Calculated properties

Q: What does GGA-PBEsol give for a neutral missing silicon atom (VSi) (site 2 of 3) in Ba₂Au₂Al₆Si₃ (I4mm) (26-atom supercell, elemental reference states)?
A: The formation energy is 1.02 eV.

Task: estimate the PET-OMAD-S (machine-learned potential) result for a substitutional mercury impurity at the zinc site (HgZn) in Mg₅Zn (R32) (substituted fraction x = 1/8).
Answer: substitution energy -0.65 eV

Q: What does GGA-PBEsol give for Hf2IrSi2 (Immm)?
A: The density of states within about 0.2 eV of the Fermi level is 0.530 states/eV per atom, the shear modulus (Hill average) is 108.6 GPa, the Young's modulus (Hill average) is 275.2 GPa, the Poisson's ratio (Hill average) is 0.267, the longitudinal speed of sound in a polycrystal is 5.218 km/s and the transverse speed of sound in a polycrystal is 2.943 km/s.

Task: estimate the HSE06 result for a (11-20) slab of strontium hexafluorogermanate (SrGeF₆) (R-3m) (thickness t = 7.1 Å).
Answer: theoretical band gap 8.47 eV

Q: What does rev-vdW-DF2 give for a thin (100)-oriented layer of LaRhSb₂ (with a thickness of about 13 Å, orientation given in the ordered crystal's own axes)?
A: The density of states within about 0.2 eV of the Fermi level is 0.640 states/eV per atom.

Q: What does SCAN give for Mg₄ZnSe₅ (R3m) (remark: doubtful: it includes the strain energy of another functional's geometry)?
A: The formation energy is -1.30 eV/atom.

Task: estimate the r²SCAN result for a neutral missing calcium atom (VCa) (4-fold site) in Ca₃NbN₃ (Cmcm) (periodic cell with 28 atoms).
Answer: mean outward shift of the defect site's first shell of neighbours 0.201 Å and largest shift of a host atom 0.352 Å

Task: estimate the r²SCAN result for a neutral missing vanadium atom (Va_V) in MgVGe (P4/nmm) (periodic cell with 24 atoms).
Answer: density of states within about 0.4 eV of the Fermi level 0.582 states/eV per atom

Task: estimate the HSE06 result for a (110) slab of TiRu₃Al₂ (P4/mmm) (thickness t = 8.5 Å).
Answer: theoretical band gap 0.00 eV

Q: What does PBEsol+DMFT give for MnFe2PtNi12 (I4/mmm)?
A: The largest lasting moment of a d shell in the paramagnet is 3.699 μB and the largest instantaneous moment of a d shell is 3.821 μB.

Task: estimate the r²SCAN result for RbCd₄P₂Bi (C2/m).
Answer: density of states within about 0.4 eV of the Fermi level 0.106 states/eV per atom

Q: What does MS2 give for CaAg₂S₂ (P-3m1)?
A: The hole mass (harmonic mean over directions) is 0.457 m_e.